| formula | space group | system | theory | result |
|---|---|---|---|---|
| Ni3Pt2Co2 | C2/m | +1.6% strain applied along the [010] axis | PET-OMat-S (machine-learned potential) | strain energy 1.404 meV/atom; σ (uniaxial, tension positive) 2.295 GPa |
| H3CdSCl3 | Pm | - | r²SCAN+D3(BJ) | atomic volume 17.8 Å3/atom |